PBEsol predicts that HfTa2C (space group Cmcm) has an energy of formation of -0.3 eV per atom.
HSE06 predicts that HgAu2SiS3Se (space group Cm, no. 8) has an energy of formation of -0.3 eV per atom.
PBEsol predicts that Ru6TaTi5 (space group Cmmm, no. 65) has an energy of formation of -0.7 eV per atom.
TM predicts that Ni2SrO6 (space group P-31m, no. 162) has an energy of formation of -1.1 eV per atom.
AM05 predicts that ordered HgGe0.5Si0.5P2 (space group I-4, no. 82) (remark: doubtful: it includes the strain energy of another functional's geometry) has an energy of formation of -0.1 eV per atom.
PET-MAD-S 1.6 (machine-learned potential) predicts that Zn3Ge (space group Immm, no. 71) has an energy of formation of 0.2 eV per atom.
optB88-vdW gives GaCuZr (space group P6_3/mmc, no. 194) an energy of formation of -0.4 eV per atom.
MS0 gives SnPSe (space group Immm, no. 71) (remark: doubtful: it includes the strain energy of another functional's geometry) an energy of formation of 0.1 eV per atom.
r2SCAN predicts that CaRb2H4 (space group I4/mmm, no. 139) has an energy of formation of -0.4 eV per atom.
PET-MAD-S 1.6 (machine-learned potential) predicts that Al4Ga2P3Sb3 (space group P-4m2, no. 115) (P-4m2 configuration, 22% heteroatomic pairs) has an energy of formation of -0.4 eV per atom.
vdW-DF-cx predicts that PtAs2O2 (space group R-3m) has an energy of formation of -0.3 eV per atom.
HSE06 predicts that VCrPt6 (space group P-6m2) has an energy of formation of -0.4 eV per atom.
PBEsol predicts that NiPtHf2Si4 (space group Pm, no. 6) has an energy of formation of -0.7 eV per atom.
rSCAN predicts that NiBaGe2 (space group R-3m, no. 166) (remark: doubtful: it includes the strain energy of another functional's geometry) has an energy of formation of -0.5 eV per atom.
PBEsol predicts that Al2In4N3P3 (space group P3m1, no. 156) has an energy of formation of -0.2 eV per atom.
MACE-MPA-0 (machine-learned potential) gives CaBeTe2 (space group I-42d, no. 122) an energy of formation of -0.9 eV per atom.